Calculated properties

[ωB97M-V//ωB97X-D3(BJ)] dissociation of NiFCl⁻ into NiCl⁻ and F in the gas phase (remark: not checked against measurements; a ground state's spin is unsure): dissociation energy at 0 K = 5.86 eV
[ωB97M-V//ωB97X-D3(BJ)] unimolecular decomposition of the isolated AlCl(OH2) cation to AlCl + H2O⁺ (remark: not checked against measurements): dissociation energy at 0 K = 5.08 eV
[ωB97M-V//ωB97X-D3(BJ)] unimolecular decomposition of the isolated RuH(CO)2 cation to RuH(CO) + CO⁺ (remark: not checked against measurements): dissociation energy at 0 K = 8.41 eV
[ωB97M-V//ωB97X-D3(BJ)] gas-phase dissociation Nb(O)Me2⁺ → Nb(O)Me + CH3⁺ (remark: not checked against measurements): dissociation energy at 0 K = 5.37 eV
[ωB97M-V//ωB97X-D3(BJ)] the gas-phase dissociation Hf(EtCp)⁺ → Hf + EtCp⁺ (remark: not checked against measurements; a ground state's spin is unsure; spin-contaminated; an atom's spin-orbit lowering may be too small): dissociation energy at 0 K = 6.25 eV
[ωB97M-V//ωB97X-D3(BJ)] gas-phase F-loss channel [CrF2]⁺ → [CrF]⁺ + F (remark: not checked against measurements): dissociation energy at 0 K = 3.37 eV
[ωB97M-V//ωB97X-D3(BJ)] rearranged FeS2⁺ → FeS + S⁺ (gas phase) (remark: not checked against measurements; spin-contaminated): dissociation energy at 0 K = 6.26 eV
[ωB97M-V//ωB97X-D3(BJ)] unimolecular decomposition of the isolated WF4(NH2) cation to WF4 + NH2⁺ (remark: not checked against measurements): dissociation energy at 0 K = 6.07 eV
[ωB97M-V//ωB97X-D3(BJ)] gas-phase dissociation Ir(hfac)(cod)⁻ → Ir(hfac)⁻ + cod, cod: 1,5-cyclooctadiene, hfac: hexafluoroacetylacetonato (remark: not checked against measurements; spin-contaminated): dissociation energy at 0 K = 5.08 eV
[ωB97M-V//ωB97X-D3(BJ)] gas-phase fragmentation of precursor ion Ni(CO)2(OH2)⁺ to product ion Ni(CO)2⁺ and neutral H2O (remark: not checked against measurements; unsure, as CCSD(T) disagrees; the double hybrid and the other functionals disagree): dissociation energy at 0 K = 1.24 eV
[ωB97M-V//ωB97X-D3(BJ)] cleavage of an isolated Co(C2H4)⁺ ion into C2H4⁺ and a neutral cobalt atom (remark: not checked against measurements; unsure, as CCSD(T) disagrees): dissociation energy at 0 K = 5.05 eV
[ωB97M-V//ωB97X-D3(BJ)] gas-phase dissociation AlH(vinyl)⁺ → Al(vinyl)⁺ + H (remark: not checked against measurements): dissociation energy at 0 K = 3.13 eV